Crystal & Space group & System & Method & Remark & Magnetization M [μB per atom] \\
\hline
CoNi5Cu4 & P4/mmm & - & r²SCAN & - & 0.4 \\
ordered FeGa0.2Al0.8 & P4/mmm & - & PBEsol & doubtful & 0.4 \\
CrAl3 & - & (0001) film, ~9 Å thick, outermost Al replaced by Zn & r²SCAN & - & 0.9 \\
Mn2PtNi9 & P-3m1 & - & PBEsol & - & 1.0 \\
Nd2CN2O2 & P-3m1 & - & TASK & - & 0.9 \\
(0001) Fe3Pt surface & R-3m & 4.3 Å thick layer & HSE06 & - & 2.4 \\
RuIr2Co2 & P-3m1 & (10-10) surface, 9.2 Å film & r²SCAN & - & 0.8 \\
NiFe & - & (110) film, about 9 Å thick ({100} on the underlying cubic axes), with Co for the outermost Fe & PBEsol & - & 1.5 \\
ZrCoPt2 & I4/mmm & (100) surface, 3.9 Å film & AM05 & - & 0.4 \\
KRuOCl4 & C2/m & - & HSE06+D3(BJ) & - & 0.1 \\
CrCoNi2S4 & P-42m & - & HSE06 & doubtful & 0.4 \\
Mn2FeGa & Fm-3m & (110) surface, 8.2 Å film & rVV10 & - & 1.7 \\